centrosymmetric orthorhombic (Pbcn) Hf0.5Zr0.5O2 with Sc dopants on 12.5% and Mo dopants on 6.25% of the metal sites, fully relaxed, single Hf13Zr13Sc4Mo2O64 SQS
functional: r²SCAN+rVV10
effective coordination number of Mo: 5.0
mean bond length at Mo sites: 1.874 angstrom
effective coordination number of O: 2.8
mean bond length at O sites: 2.059 angstrom

AlN(10-10) with all Al on-top sites singly occupied by NH2 and all N on-top sites by H, band of the Mo-O stretch of O bonded to Mo (mixed with the bend of NH bonded to Al and Mo; the higher in wavenumber of 2 such; one mode per cell) at the reacting site after the step N-H* + MoO2Cl2 → N-MoO2Cl* + HCl, A_cell = 0.9 nm²
functional: r²SCAN+rVV10
remark: not checked against measurements; the product may have lower forms
IR intensity per cell from the dynamic dipole normal to the surface: 3.0 km/mol

wurtzite ZnO, complex of Al at the Zn position and Li at the Zn position (Al(Zn)–Li(Zn)), charge 0, Cs symmetry, atom: the defect's Al, with 4 O as neighbours
functional: r²SCAN
Einstein wavenumber ν̃_E in the stiffest direction with the remaining atoms held fixed: 530 cm-1
Einstein wavenumber along the intermediate principal axis (all other atoms fixed): 499 cm-1
Einstein wavenumber along the softest principal axis (all other atoms fixed): 475 cm-1

MgZnO2 in Pmc21, Ba at the Mg position (Ba(Mg)), atomically ordered alloy
functional: DD-RSH-CAM
ZPL energy for electron capture by the +1 charge state: 4.01 eV
reorganization energy for electron capture by the q = +1 defect: 1.15 eV
mean phonon energy of the q → q − 1 electron-capture transition with q = +1: 49 meV
Huang–Rhys factor S (lower bound, electron capture, q = +1): 23.2
classical barrier for nonradiative electron capture in the +1 charge state: 1.79 eV
E_em (radiative e⁻ capture, initial charge +1): 2.86 eV

bare Mo(110) surface, O atom (bonded to C and Ti, and to Mo of the surface; one of 4 alike) of intact adsorbed Ti(OMe)4, surface coverage 0.89 nm⁻²
functional: RPBE ΔSCF on r²SCAN+rVV10 geometries
remark: not checked against measurements
core-level O 1s binding-energy shift (relative to O bonded to C and Ti in gaseous Ti(OMe)4, after adding the adsorbate-free surface's work function): -0.81 eV

RuO(EtCp) adsorbed on Ru(10-15) precovered with 11.8 O per nm², lateral cell area: 1.35 nm²
functional: optB88-vdW//rev-vdW-DF2
remark: the same calculation in rev-vdW-DF2 missed its lab check on clean surfaces; the layer rearranges into a higher form than its reference, and a lower one may exist; an adsorbate's ring lies on the surface, and has nearly left its metal; the search may have missed a lower arrangement of the layer; it binds differently on the clean surface
weakening of adsorption relative to the clean surface (positive if weaker): 2.54 eV

wurtzite GaN in P63mc, Ca on Ga's site next to Cd on Ga's site, charge +1, spin 3/2, about C1 symmetry, nucleus: Ga with 4 N at 1.91 to 1.94 Å, 5.45 Å from the atom with the most spin
functional: HSE
remark: a state with opposed spins is lower; the ground state is unsure
⁶⁹Ga quadrupole coupling constant: 10.7 MHz
electric field gradient asymmetry parameter: 0.46
atomic spin population (Voronoi partitioning): -0.006 electrons
s-orbital spin population in the atom's PAW sphere: -0.005 electrons
p-projected spin magnetization within the atom's PAW sphere: -0.011 electrons
d-orbital spin population in the atom's PAW sphere: 0.009 electrons

bare Al(111), ordered monolayer of the phosphonic acid C18H39O3P (R-PO(OH)2 → RPO3H* + ½ H2, R = octadecyl), 4.15 molecules per nm², 2 per cell
functional: BEEF-vdW on rev-vdW-DF2 geometries
remark: not checked against measurements; a thicker slab binds a little more weakly
SAM formation energy per molecule vs the unfunctionalized surface and gas-phase precursor (negative if exothermic): -3.10 eV

Ba-doped polar orthorhombic Hf0.5Zr0.5O2 (Pca2₁) with Ba on 3.12% of cation sites and charge-compensating vacancies on 1.56% of O sites, ε = +1% (biaxial), (001) film, Zr16Hf15BaO63 SQS supercell, uniform P reversal along the tetragonal-mediated path
functional: LDA
remark: the same calculation in r2SCAN+rVV10 missed its lab check; the tetragonal structure is distorted; real films switch at far lower fields
theoretical intrinsic coercivity from the steepest slope of the polarization-reversal path, forward: 12.9 MV/cm
backward-switching intrinsic E_c, from the steepest gradient of the energy–polarization path: 6.6 MV/cm

m-ZrO2, Ni at the Zr position (Ni(Zr)), total spin moment of 2 μB in the -2 charge state and 1 μB in the -3 charge state
functional: DD-r²SCAN
remark: from an extrapolated curve; such values missed their lab check
lattice relaxation energy in charge state -3, starting from the relaxed structure of charge state -2: 1.53 eV

4H-SiC, complex of Mg at the Si position and a Si vacancy (Mg(Si)–V(Si)), kk configuration on Si sites, total magnetic moment 1 μ_B for q = +1 and 0 μ_B for q = 0
functional: DD-r²SCAN
remark: the spin is unsure; may be a broken-symmetry spin state; the same atoms are lower as another defect
(0/+) charge transition level above the VBM: 0.49 eV
(0/+) charge transition level below the CBM: 3.01 eV

monoclinic HfO2, complex of Sc at the Hf position and Y at the Hf position (Sc(Hf)–Y(Hf)), charge -1, spin 1/2, about C1 symmetry, nucleus: Hf with 7 O at 2.03 to 2.22 Å, 2.22 Å from the atom with the most spin
functional: HSE
remark: this charge is never the stable one; the isotropic part lacks core polarization
¹⁷⁷Hf isotropic hyperfine parameter a_iso: -14.7 MHz
¹⁷⁷Hf anisotropic hyperfine parameter b (A∥ = a + 2b): -0.67 MHz